First-principles data

Al-site Be in α-Al2O3 [R-3c, no. 167] (charge -1, Be relaxed off the site) was studied in PBEsol, where its distance r(Be–O) to the 3 nearest O atoms adjacent to Be or to its site before relaxation equals 1.65 Å, its k_stretch(Be–O) for the 3 nearest O neighbouring Be or its starting site equals 5.3 eV/Å², its beryllium–oxygen separation for the 4th to 6th nearest O atoms in the combined coordination environment of Be and its original site equals 2.41 Å and its radial force constant for the 4th to 6th shortest Be–O contacts (counting O atoms neighbouring Be or its unrelaxed site) equals -2.4 eV/Å².
Within r2SCAN, Zn-site Be in wurtzite ZnO (neutral) is found to have a distance between Be and its nearest O neighbour of 1.70 Å, a radial force constant of the shortest Be–O pair of 2.5 eV/Å², a distance from Be to each of its 2nd to 4th closest O neighbours of 1.71 Å and a radial force constant kr between Be and each of the 2nd to 4th closest neighbouring O atoms of 2.1 eV/Å².
Within HSE06, Hf-site Be in monoclinic HfO2 [P21/c, no. 14] (charge -2, Be relaxed off the site, like an interstitial beside a vacancy) is found to have a distance r(Be–O) to the nearest O (counting atoms neighbouring Be or its initial position) of 1.52 Å, a Be–O bond-stretching force constant (closest O atom among the neighbours of Be and of its original site) of 12.8 eV/Å², an interatomic distance from Be to its 2nd nearest O among the neighbours of Be and of its original site of 1.54 Å, a Be–O stretching force constant for the 2nd nearest O atom among the neighbors of Be and of its initial site of 10.7 eV/Å², a d(Be–O) for the 3rd closest O neighboring Be or its starting site of 1.58 Å and a k_stretch(Be–O) for the 3rd closest O to Be among those adjacent to it or to its initial site of 8.5 eV/Å².
Within HSE06, Be on In's site in bixbyite In2O3 [Ia-3] (C2-symmetric In site, charge -1, Be relaxed off the site) is found to have a 4th shortest Be···O contact distance among O atoms adjacent to Be or to its initial position of 2.91 Å, a stretching constant k(Be–O) for the 4th nearest O among atoms neighboring Be or its starting site of -1.1 eV/Å², a 5th shortest Be···O contact distance among O atoms adjacent to Be or to its initial position of 2.95 Å, a stretching constant k(Be–O) for the 5th nearest O among atoms neighboring Be or its starting site of -1.0 eV/Å², a 6th shortest Be···O contact distance among O atoms adjacent to Be or to its initial position of 3.20 Å and a stretching constant k(Be–O) for the 6th nearest O among atoms neighboring Be or its starting site of -1.0 eV/Å².